Task: estimate the PBE+D3(BJ) result for Nb$_{3}$Se$_{5}$S (space group #8).
Answer: ΔH$_{mix}$ relative to NbSe$_{2}$ (R3m) and NbS$_{2}$ (R3m) -1.157 meV per atom

Q: What does PBE+D3(BJ) give for Nb$_{3}$SeS$_{5}$ (space group #8)?
A: The ΔH$_{mix}$ relative to NbSe$_{2}$ (R3m) and NbS$_{2}$ (R3m) is -1.521 meV per atom.